VSi2 (P6222), interstitial C next to a vacancy of V, in a hole beside the vacant site by PBEsol (remark: not checked against measurements) => formation energy relative to that of off-center C on V's site -0.70 eV, relative formation energy of C (most stable site = 0) under extreme V-rich conditions, at which a native defect forms at no energy cost 3.20 eV, relative formation energy of C (most stable site = 0) under extreme Si-rich conditions, at which a native defect forms at no energy cost 0.00 eV, E_f − E_f,min for C sites at mid-range chemical potentials 0.98 eV